{"compound": "gaseous SiBrI", "system": "name: bromoiodosilylene", "method": "binary-encounter-Bethe (BEB) theory on Hartree-Fock orbitals with an ωB97M-V threshold", "remark": "not checked against measurements", "peak value of the total electron ionisation cross-section Q_ion [Å²]": 12.7, "E(σ_max) for electron-impact ionization [eV]": 56}
{"compound": "gaseous Ru(CO)3(PH3)", "system": "name: tricarbonyl(phosphine)ruthenium", "method": "binary-encounter-Bethe (BEB) theory on Hartree-Fock orbitals with an ωB97M-V threshold", "remark": "not checked against measurements; Hartree-Fock's electronic state may differ from DFT's", "peak value of the total electron ionisation cross-section Q_ion [Å²]": 17.7, "E(σ_max) for electron-impact ionization [eV]": 82}
{"compound": "gaseous SbMe2(iPr)", "system": "name: isopropyldimethylantimony", "method": "binary-encounter-Bethe (BEB) theory on Hartree-Fock orbitals with an ωB97M-V threshold", "remark": "not checked against measurements", "peak value of the total electron ionisation cross-section Q_ion [Å²]": 18.8, "E(σ_max) for electron-impact ionization [eV]": 68}
{"compound": "gaseous AlMe3(NCMe)", "system": "name: (acetonitrile)trimethylaluminium", "method": "binary-encounter-Bethe (BEB) theory on Hartree-Fock orbitals with an ωB97M-V threshold", "remark": "not checked against measurements", "peak value of the total electron ionisation cross-section Q_ion [Å²]": 19.1, "E(σ_max) for electron-impact ionization [eV]": 70}
{"compound": "gaseous AlCl2(NiPr2)", "system": "name: dichloro(diisopropylamido)aluminium", "method": "binary-encounter-Bethe (BEB) theory on Hartree-Fock orbitals with an ωB97M-V threshold", "remark": "not checked against measurements", "peak value of the total electron ionisation cross-section Q_ion [Å²]": 26.0, "E(σ_max) for electron-impact ionization [eV]": 74}
{"compound": "gaseous GaMe2(SiCl3)", "system": "name: dimethyl(trichlorosilyl)gallium", "method": "binary-encounter-Bethe (BEB) theory on Hartree-Fock orbitals with an ωB97M-V threshold", "remark": "not checked against measurements", "peak value of the total electron ionisation cross-section Q_ion [Å²]": 20.4, "E(σ_max) for electron-impact ionization [eV]": 72}
{"compound": "gaseous TiF3", "system": "name: titanium trifluoride", "method": "binary-encounter-Bethe (BEB) theory on Hartree-Fock orbitals with an ωB97M-V threshold", "remark": "not checked against measurements; Hartree-Fock's electronic state may differ from DFT's", "peak value of the total electron ionisation cross-section Q_ion [Å²]": 5.73, "E(σ_max) for electron-impact ionization [eV]": 122}
{"compound": "gaseous ScCl2(OiPr)", "system": "name: dichloro(isopropoxo)scandium", "method": "binary-encounter-Bethe (BEB) theory on Hartree-Fock orbitals with an ωB97M-V threshold", "remark": "not checked against measurements; Hartree-Fock's electronic state may differ from DFT's", "peak value of the total electron ionisation cross-section Q_ion [Å²]": 18.3, "E(σ_max) for electron-impact ionization [eV]": 76}
{"compound": "gaseous GaMePh", "system": "name: methyl(phenyl)gallium", "method": "binary-encounter-Bethe (BEB) theory on Hartree-Fock orbitals with an ωB97M-V threshold", "remark": "not checked against measurements", "peak value of the total electron ionisation cross-section Q_ion [Å²]": 18.7, "E(σ_max) for electron-impact ionization [eV]": 72}
{"compound": "gaseous Hf(NMe2)(OH)", "system": "name: (dimethylamido)(hydroxo)hafnium", "method": "binary-encounter-Bethe (BEB) theory on Hartree-Fock orbitals with an ωB97M-V threshold", "remark": "not checked against measurements; Hartree-Fock's electronic state may differ from DFT's", "peak value of the total electron ionisation cross-section Q_ion [Å²]": 14.7, "E(σ_max) for electron-impact ionization [eV]": 70}
{"compound": "gaseous MoCl4Br", "system": "name: bromotetrachloromolybdenum", "method": "binary-encounter-Bethe (BEB) theory on Hartree-Fock orbitals with an ωB97M-V threshold", "remark": "not checked against measurements; its ionization threshold is unsure; Hartree-Fock's electronic state may differ from DFT's", "peak value of the total electron ionisation cross-section Q_ion [Å²]": 19.2, "E(σ_max) for electron-impact ionization [eV]": 72}
{"compound": "gaseous SF2", "system": "name: sulfur difluoride", "method": "binary-encounter-Bethe (BEB) theory on Hartree-Fock orbitals with an ωB97M-V threshold", "peak value of the total electron ionisation cross-section Q_ion [Å²]": 4.86}
{"compound": "gaseous ZnMe2(NCMe)", "system": "name: (acetonitrile)dimethylzinc", "method": "binary-encounter-Bethe (BEB) theory on Hartree-Fock orbitals with an ωB97M-V threshold", "remark": "not checked against measurements", "peak value of the total electron ionisation cross-section Q_ion [Å²]": 15.2, "E(σ_max) for electron-impact ionization [eV]": 78}
{"compound": "gaseous Ru(allyl)2(CO)2", "system": "name: bis(allyl)dicarbonylruthenium", "method": "binary-encounter-Bethe (BEB) theory on Hartree-Fock orbitals with an ωB97M-V threshold", "remark": "not checked against measurements; Hartree-Fock's electronic state may differ from DFT's", "peak value of the total electron ionisation cross-section Q_ion [Å²]": 24.4, "E(σ_max) for electron-impact ionization [eV]": 80}
{"compound": "gaseous TaCl3Br", "system": "name: bromotrichlorotantalum", "method": "binary-encounter-Bethe (BEB) theory on Hartree-Fock orbitals with an ωB97M-V threshold", "remark": "not checked against measurements; Hartree-Fock's electronic state may differ from DFT's", "peak value of the total electron ionisation cross-section Q_ion [Å²]": 16.5, "E(σ_max) for electron-impact ionization [eV]": 70}
{"compound": "gaseous ZrEtCl2", "system": "name: dichloro(ethyl)zirconium", "method": "binary-encounter-Bethe (BEB) theory on Hartree-Fock orbitals with an ωB97M-V threshold", "remark": "not checked against measurements; Hartree-Fock's electronic state may differ from DFT's", "peak value of the total electron ionisation cross-section Q_ion [Å²]": 16.1, "E(σ_max) for electron-impact ionization [eV]": 70}
{"compound": "gaseous CHI3", "system": "name: triiodomethane", "method": "binary-encounter-Bethe (BEB) theory on Hartree-Fock orbitals with an ωB97M-V threshold", "remark": "not checked against measurements", "peak value of the total electron ionisation cross-section Q_ion [Å²]": 17.5, "E(σ_max) for electron-impact ionization [eV]": 56}
{"compound": "gaseous TiF4(AsH3)", "system": "name: (arsine)tetrafluorotitanium", "method": "binary-encounter-Bethe (BEB) theory on Hartree-Fock orbitals with an ωB97M-V threshold", "remark": "not checked against measurements; Hartree-Fock's electronic state may differ from DFT's", "peak value of the total electron ionisation cross-section Q_ion [Å²]": 10.5, "E(σ_max) for electron-impact ionization [eV]": 98}
{"compound": "gaseous Al(MeCp)Me", "system": "name: methyl(methylcyclopentadienyl)aluminium", "method": "binary-encounter-Bethe (BEB) theory on Hartree-Fock orbitals with an ωB97M-V threshold", "remark": "not checked against measurements", "peak value of the total electron ionisation cross-section Q_ion [Å²]": 19.9, "E(σ_max) for electron-impact ionization [eV]": 68}
{"compound": "gaseous HfCl3(StBu)", "system": "name: (tert-butanethiolato)trichlorohafnium", "method": "binary-encounter-Bethe (BEB) theory on Hartree-Fock orbitals with an ωB97M-V threshold", "remark": "not checked against measurements; Hartree-Fock's electronic state may differ from DFT's", "peak value of the total electron ionisation cross-section Q_ion [Å²]": 25.8, "E(σ_max) for electron-impact ionization [eV]": 72}
{"compound": "gaseous AlEt2", "system": "name: diethylaluminium", "method": "binary-encounter-Bethe (BEB) theory on Hartree-Fock orbitals with an ωB97M-V threshold", "remark": "not checked against measurements", "peak value of the total electron ionisation cross-section Q_ion [Å²]": 15.1, "E(σ_max) for electron-impact ionization [eV]": 66}
{"compound": "gaseous Ru(PhEt)(chd)", "system": "name: (1,3-cyclohexadiene)(ethylbenzene)ruthenium", "method": "binary-encounter-Bethe (BEB) theory on Hartree-Fock orbitals with an ωB97M-V threshold", "remark": "not checked against measurements; Hartree-Fock's electronic state may differ from DFT's", "peak value of the total electron ionisation cross-section Q_ion [Å²]": 38.2, "E(σ_max) for electron-impact ionization [eV]": 74}
{"compound": "gaseous InMe(CF3)", "system": "name: methyl(trifluoromethyl)indium", "method": "binary-encounter-Bethe (BEB) theory on Hartree-Fock orbitals with an ωB97M-V threshold", "remark": "not checked against measurements", "peak value of the total electron ionisation cross-section Q_ion [Å²]": 10.9, "E(σ_max) for electron-impact ionization [eV]": 96}
{"compound": "gaseous WCl3Br2", "system": "name: dibromotrichlorotungsten", "method": "binary-encounter-Bethe (BEB) theory on Hartree-Fock orbitals with an ωB97M-V threshold", "remark": "not checked against measurements; its ionization threshold is unsure; Hartree-Fock's electronic state may differ from DFT's", "peak value of the total electron ionisation cross-section Q_ion [Å²]": 20.2, "E(σ_max) for electron-impact ionization [eV]": 70}
{"compound": "gaseous TeI4", "system": "name: tellurium tetraiodide", "method": "binary-encounter-Bethe (BEB) theory on Hartree-Fock orbitals with an ωB97M-V threshold", "remark": "not checked against measurements", "peak value of the total electron ionisation cross-section Q_ion [Å²]": 25.5, "E(σ_max) for electron-impact ionization [eV]": 53}
{"compound": "gaseous MoCl(NH2)", "system": "name: amidochloromolybdenum", "method": "binary-encounter-Bethe (BEB) theory on Hartree-Fock orbitals with an ωB97M-V threshold", "remark": "not checked against measurements; Hartree-Fock's electronic state may differ from DFT's", "peak value of the total electron ionisation cross-section Q_ion [Å²]": 10.9, "E(σ_max) for electron-impact ionization [eV]": 71}
{"compound": "gaseous ReH3", "system": "name: rhenium trihydride", "method": "binary-encounter-Bethe (BEB) theory on Hartree-Fock orbitals with an ωB97M-V threshold", "remark": "not checked against measurements; Hartree-Fock's electronic state may differ from DFT's; a ground state's spin is unsure", "peak value of the total electron ionisation cross-section Q_ion [Å²]": 6.68, "E(σ_max) for electron-impact ionization [eV]": 66}
{"compound": "gaseous GeCl(OH)2", "system": "name: chlorodihydroxogermanium", "method": "binary-encounter-Bethe (BEB) theory on Hartree-Fock orbitals with an ωB97M-V threshold", "remark": "not checked against measurements", "peak value of the total electron ionisation cross-section Q_ion [Å²]": 9.19, "E(σ_max) for electron-impact ionization [eV]": 80}
{"compound": "gaseous Bi(OtBu)", "system": "name: (tert-butoxo)bismuth", "method": "binary-encounter-Bethe (BEB) theory on Hartree-Fock orbitals with an ωB97M-V threshold", "remark": "not checked against measurements", "peak value of the total electron ionisation cross-section Q_ion [Å²]": 16.7, "E(σ_max) for electron-impact ionization [eV]": 70}
{"compound": "gaseous Fe(allyl)", "system": "name: (allyl)iron", "method": "binary-encounter-Bethe (BEB) theory on Hartree-Fock orbitals with an ωB97M-V threshold", "remark": "not checked against measurements; Hartree-Fock's electronic state may differ from DFT's; a ground state's spin is unsure", "peak value of the total electron ionisation cross-section Q_ion [Å²]": 11.1, "E(σ_max) for electron-impact ionization [eV]": 69}
{"compound": "gaseous PHMe", "system": "name: hydrido(methyl)phosphorus", "method": "binary-encounter-Bethe (BEB) theory on Hartree-Fock orbitals with an ωB97M-V threshold", "remark": "not checked against measurements", "peak value of the total electron ionisation cross-section Q_ion [Å²]": 7.18, "E(σ_max) for electron-impact ionization [eV]": 64}
{"compound": "gaseous Si(SiH3)Cl2", "system": "name: dichloro(silyl)silicon", "method": "binary-encounter-Bethe (BEB) theory on Hartree-Fock orbitals with an ωB97M-V threshold", "remark": "not checked against measurements", "peak value of the total electron ionisation cross-section Q_ion [Å²]": 13.5, "E(σ_max) for electron-impact ionization [eV]": 64}